Simulation summary

HSE06 predicts that palladium platinum silicide (PdPt3Si4) [P-1, No. 2] (remark: doubtful: it includes the strain energy of another functional's geometry) has an enthalpy of formation of -0.77 eV/atom.

PBEsol gives W3In intermetallic [P4/mmm, No. 123] an enthalpy of formation of 0.45 eV/atom.

r²SCAN gives V5Mo3 [P4/mmm] a cell parameter a of 3.049 Å, a c-axis lattice parameter of 12.12 Å, a calculated density of 7.998 g/cm³, a mean nearest-neighbour distance of 2.628 Å, a shortest Mo–X distance (X in the first shell) of 2.621 Å and a longest Mo–neighbour distance in the first coordination sphere of 2.650 Å.

N12 predicts that In2Ga5PSb6 [R3m, No. 160] (ε_[0001] = +3.6%, uniaxial) has a V/N of 29.6 Å³ per atom.

HSE06 predicts that magnesium tungsten nitride (Mg3WN4) [C2/m, No. 12] ((001) biaxial strain, ε = +0.5%) has a longest W–neighbour distance in the first coordination sphere of 1.888 Å and a strain perpendicular to the (001) plane of -0.452 %.

LDA gives CoRu5Sn6 intermetallic [C2/m, No. 12] (under biaxial strain of +2.4% in the (001) plane, other dimensions fixed) a net magnetic moment μ of 0.16 μB/atom.

rSCAN predicts that RuNi3Co2 intermetallic [P3m1, No. 156] has a net magnetic moment μ of 1.13 μB/atom.

HSE06+D3(BJ) gives Ba4PdCuZn2 intermetallic [P-6m2, No. 187] a V/N of 35.4 Å³ per atom.

HSE06 predicts that Ir2Ga5 [C2/c] has a V/N of 16.2 Å³ per atom.

BEEF-vdW predicts that platinum copper phosphide (Pt5CuP) [P4/mmm, No. 123] (ε_[100] = +1.2%, uniaxial) has a density of states N(E) averaged over approximately EF ± 0.2 eV of 0.818 states/eV per atom, a strain energy of 0.783 meV per atom and a uniaxial stress σ (positive in tension) of 1.376 GPa.

PBEsol gives AlMn [P4/mmm] (+1.2% biaxial strain in the (001) plane) (remark: not the ground state) a strain perpendicular to the (001) plane of -1.517 %.

HSE06 predicts that Fe3Au8 intermetallic [C2/m, No. 12] (without spin polarization) has a calculated Eg of 0.00 eV.

BEEF-vdW gives strontium gold aluminum germanide (SrAuAl2Ge) [I4mm, No. 107] an enthalpy of formation of -0.51 eV/atom.

GAM gives NbFe4Co [F-43m] a density of states N(E) averaged over approximately EF ± 0.2 eV of 1.324 states/eV per atom, a spin polarization near EF of -60.24 % and a maximum local spin moment of 2.542 μB.

SevenNet-l3i5 (machine-learned potential) predicts that zirconium nickel germanide (Zr3Ni4Ge4) [Immm, No. 71] (under biaxial strain of +2.4% in the (001) plane, other dimensions fixed) has a strain energy of 18.09 meV per atom and an avg. in-plane stress (+ = tension) of 7.448 GPa.

PBEsol predicts that RuPt2AgCu4 intermetallic [R-3m, No. 166] has a density of states N(E) averaged over approximately EF ± 0.2 eV of 0.762 states/eV per atom, a spin polarization near EF of -18.74 % and a maximum local spin moment of 1.258 μB.